Calculated properties

[r2SCAN+rVV10] bare Cu(111), methanethiol adsorbed, 0.88 nm² cell: minimum interatomic distance between S of the adsorbed molecule and Cu of the substrate surface = 2.33 angstrom, net molecular charge in the adsorbed state (Bader partitioning) = 0.09 e